Calculated properties

r2SCAN+rVV10 with HSE06 band edges gives Y incorporated on the Bi sublattice in tellurobismuthite (bismuth telluride) (remark: this method missed its lab check) an only stable charge state of 0.00 e. DD-RSH-CAM gives In incorporated on the Bi sublattice in BiSbTe3 in P2/m, monoclinic (an ordered alloy) (remark: a further charge may be stable; this method missed its lab check) an only stable charge state of 0.00 e. r2SCAN+rVV10 with HSE06 band edges predicts that a Pd interstitial defect in α-antimony telluride (remark: a lower state may be missing; a further charge may be stable; this method missed its lab check) has an only stable charge state of 0.00 e. r2SCAN+rVV10 with HSE06 band edges predicts that a Pd interstitial defect in zinc blende indium antimonide in F-43m, cubic (remark: a lower state may be missing; a further charge may be stable; this method missed its lab check) has an only stable charge state of 0.00 e. r2SCAN with HSE06 band edges predicts that In incorporated on the Al sublattice in ordered Ga0.75Al0.25P in P-43m, cubic (an ordered alloy) has an only stable charge state of 0.00 e. r2SCAN+rVV10 with HSE06 band edges gives Er incorporated on the Al sublattice in ordered AlSb0.75As0.25 in P-43m, cubic (an ordered alloy) an only stable charge state of 0.00 e. DD-RSH-CAM predicts that Cd on Pb's site in rock-salt PbSe in Fm-3m (remark: this method missed its lab check) has an only stable charge state of 0.00 e. r2SCAN with HSE06 band edges gives Sc incorporated on the Al sublattice in zinc blende aluminum phosphide an only stable charge state of 0.00 e. r2SCAN with HSE06 band edges gives Sc incorporated on the Ga sublattice in ordered Ga0.875Al0.125As in F-43m, cubic (an ordered alloy, on the 24g site with 4 As neighbours at a mean 2.46 Å) an only stable charge state of 0.00 e. hybrid DFT (HSE06) gives N incorporated on the As sublattice in ordered AlSb0.125As0.875 in F-43m, cubic (an ordered alloy, on the 24g site with 4 Al neighbours at a mean 2.47 Å) an only stable charge state of 0.00 e. DD-RSH-CAM predicts that vanadium incorporated on the Ge sublattice in ordered GeSe0.75S0.25 in P-1, triclinic (an ordered alloy, on the 2i site with 1 S + 2 Se neighbours at a mean 2.53 Å) (remark: this method missed its lab check) has an only stable charge state of 0.00 e.